Calculated properties

With r²SCAN, we obtain for an In atom (bonded to 5 O; 3.23 Å from the defect) at an O vacancy holding two H (charge 0; as two H on metals; the missing O was bonded to 2 In and 2 Ga; nearest metals Ga at 1.8 Å, In at 2.1 Å, Ga at 2.4 Å, In at 2.5 Å and In at 3.6 Å) in amorphous InGaZnO4 (cooled at 270 K/ps) (remark: not checked against measurements; a learned potential made the glass; with the core hole its sign may differ) an initial-state In 1s binding-energy shift (relative to its element's mean in the defect-free film) of 0.46 eV and an initial-state In 1s binding-energy shift (relative to the same atom without the defect) of -0.05 eV.